Calculated properties

## hydrogenated amorphous carbon (a-C:H, 36 at.% H, C96H54 cell), reaction C=C + HCl → C(Cl)-CH of one molecule with one C=C bond, at one 1.34 Å bond picked for a low transition state, with the attacked C bonded to 3 C, and the double bond's other C to 1 H and 2 C at angles of 110° and 126° to the bond
r2SCAN+rVV10 results
remark: this method missed its lab check on reaction energies; the glass is a bond-switching model
reaction energy (from the free gas and the empty glass, negative if favourable): -0.59 eV

## non-crystalline In–Ga–Zn oxide with [In]:[Ga]:[Zn] = 3:2:1, O atom (bonded to 3 In and 1 Ga; 3.18 Å from the defect) at an O vacancy (charge 0; the missing O was bonded to 1 In, 1 Ga and 2 Zn; nearest metals In at 1.7 Å, Zn at 1.9 Å, Zn at 2.2 Å, Ga at 2.6 Å and In at 3.6 Å)
HSE06 on r2SCAN geometries results
remark: such values missed their lab check; a learned potential made the glass; includes a lasting rearrangement of the glass
quadrupole coupling C_Q of ¹⁷O: 3.16 MHz

## an O vacancy near the interface of SiO2 on the polar faces of Al0.25Ga0.75N, 1.4 Å into the amorphous SiO2 from interface 2, the N face, (000-1), of Al0.25Ga0.75N against SiO2, at a site bonded to 2 Si
hybrid DFT (HSE06) results
remark: one site in one model; a metastable level; this method missed its lab check
transition level above valence band of Al0.25Ga0.75N (+1/0): 1.41 eV
transition level below conduction band of Al0.25Ga0.75N (+1/0): 2.31 eV
transition level above valence band of amorphous SiO2 (+1/0): 2.27 eV
transition level below conduction band of amorphous SiO2 (+1/0): 5.20 eV

## amorphous GaZnO_x (Ga/Zn = 1/2), O atom (bonded to 4 Zn; 2.82 Å from the defect) at an O vacancy holding two H (charge +2; as one H on metal and a hydroxyl; the missing O was bonded to 1 Ga and 3 Zn; nearest metals Ga at 1.7 Å, Zn at 2.1 Å, Zn at 2.3 Å, Zn at 2.9 Å and Ga at 3.4 Å)
DFT (r2SCAN) results
remark: such values missed their lab check; a learned potential made the glass; the sign means little, as η is near 1
quadrupole coupling C_Q of ¹⁷O: 1.22 MHz
field-gradient asymmetry η: 1

## diamond cubic Si (Fd-3m), Au on Si's site next to interstitial Li, charge +1, spin 3/2, about C3v symmetry, nucleus: Si with 4 Si at 2.34 to 2.35 Å, 6.08 Å from the atom with the most spin, mean of 3 alike
hybrid DFT (HSE06) results
remark: the ground state is unsure; the isotropic part lacks core polarization
principal ²⁹Si hyperfine value (smallest in size): -2.34 MHz
principal ²⁹Si hyperfine value (middle in size): -2.39 MHz
principal ²⁹Si hyperfine value (largest in size): -6.90 MHz

## α-alumina (R-3c), defect pair of a Zr substitutional on Al and a Ca substitutional on Al (Zr_Al–Ca_Al), charge +2, spin 1, about C1 symmetry, nucleus: O with 3 Al at 1.87 to 1.94 Å, 1 O at 2.13 Å and 1 Ca at 2.14 Å, 2.13 Å from the atom with the most spin
DD-PBE0 on HSE06 geometries results
isotropic ¹⁷O hyperfine coupling a: -36.9 MHz
axial ¹⁷O hyperfine coupling b (A∥ = a + 2b): -37.7 MHz
quadrupole coupling eQVzz/h of ¹⁷O: -7.25 MHz
net spin on the atom (in its Voronoi cell): 0.450 electrons

## reaction Al(hfac)(CH3)* → Al(hfac)* + CH3* on Rh(100), hfac: hexafluoroacetylacetonate
optB88-vdW//rev-vdW-DF2 results
remark: the same calculation in rev-vdW-DF2 missed its lab check
activation barrier from the adsorbed reactant: 0.81 eV

## adsorbed NH2 on the mixed Ru/Si-terminated (110) surface of CsCl-type RuSi with a precoverage of 6.2 N atoms per nm², lateral cell area: 0.97 nm²
r2SCAN+rVV10//rev-vdW-DF2 results
remark: the same calculation in rev-vdW-DF2 missed its lab check on clean surfaces; the surface itself rearranges; an adsorbed state may be short-lived
formation energy (against NH3(g) and H2(g)): -0.65 eV
change in adsorption energy from the clean surface (positive if weaker): -0.32 eV